Q: What does r2SCAN on r2SCAN+rVV10 geometries give for a Cl atom (bonded to 3 Ir of the surface) of the adsorbed product of the step MoO2Cl2 → MoO2Cl* + Cl* on bare Ir(111) surface (θ = 0.98 nm⁻²) (remark: the product may have lower forms)?
A: The Bader charge on Cl in the ground state is -0.34 e, the Bader charge on core-ionised Cl, counting the hole's positive charge is 0.02 e and the Bader electrons gained by the adsorbate upon core-hole creation (overestimates the charge transfer) is 0.69.

Task: estimate the r2SCAN on r2SCAN+rVV10 geometries result for a Cl atom (bonded to Hf, and to Al of the surface) of intact adsorbed HfCl4 on OH-terminated amorphous Al₂O₃ (7.2 OH nm⁻²) (θ = 0.90 nm⁻²) (remark: one small patch, and a learned potential made the glass; the surface is metastable, as it has a lower form; a bond of the surface opens).
Answer: Bader charge on Cl in the ground state -0.74 e, Bader charge on core-ionised Cl, counting the hole's positive charge 0.01 e and Bader electrons gained by the adsorbate upon core-hole creation (overestimates the charge transfer) 0.15